DFT results

Pd<sub>6</sub>Au<sub>2</sub>Ag (space group C2/m, no. 12)
functional: DFT (PBEsol)
Debye temperature from elastic constants: 257.0 K

Sc<sub>3</sub>Hf<sub>2</sub>ZrN<sub>6</sub> (space group C2/m, no. 12)
functional: DFT (PBEsol)
Debye temperature from elastic constants: 687.8 K

Mg2NbAs3 (space group Cmc21)
functional: PET-MAD-S 1.6+D3(BJ) (machine-learned potential)
Debye temperature from elastic constants: 233.8 K

YLuS<sub>2</sub>Te (space group C2, no. 5)
functional: PET-OMat-S (machine-learned potential)
Debye temperature from elastic constants: 230.8 K

Ag<sub>8</sub>Ga<sub>2</sub>Sb (space group C2/m, no. 12)
functional: r2SCAN meta-GGA
Debye temperature from elastic constants: 199.6 K

MgPbSSe (space group P-6m2, no. 187)
functional: DFT (PBEsol)
Debye temperature from elastic constants: 241.8 K

GaAlSSe<sub>2</sub> (space group Cc, no. 9)
functional: DFT (PBEsol)
Debye temperature from elastic constants: 265.8 K

Pd<sub>4</sub>SeS<sub>7</sub> (space group R3, no. 146)
functional: MACE-MPA-0 (machine-learned potential)
Debye temperature from elastic constants: 219.3 K

Y4Ag4TeSe7 (space group P3m1)
functional: MACE-MPA-0 (machine-learned potential)
Debye temperature from elastic constants: 175.1 K

Nb<sub>5</sub>In<sub>2</sub> (space group C2/m, no. 12)
functional: DFT (PBEsol)
Debye temperature from elastic constants: 318.3 K

Pd<sub>5</sub>Se<sub>4</sub> (space group P2<sub>1</sub>/c, no. 14)
functional: DFT (PBEsol)
Debye temperature from elastic constants: 234.8 K

Nb<sub>2</sub>Ru<sub>2</sub>CN (space group Imma, no. 74)
functional: r2SCAN meta-GGA
Debye temperature from elastic constants: 609.0 K

Ta<sub>2</sub>RuNi<sub>5</sub> (space group Cmmm, no. 65)
functional: r2SCAN meta-GGA
Debye temperature from elastic constants: 442.4 K

Sr<sub>2</sub>Pd<sub>6</sub>Sn (space group C2/m, no. 12)
functional: DFT (PBEsol)
Debye temperature from elastic constants: 246.5 K

Sr<sub>2</sub>PbSnO (space group P4/mmm, no. 123)
functional: DFT (PBEsol)
Debye temperature from elastic constants: 232.1 K

SnPbSb<sub>2</sub>O<sub>4</sub>Cl<sub>2</sub> (space group Amm2, no. 38)
functional: MACE-MPA-0 (machine-learned potential)
Debye temperature from elastic constants: 221.3 K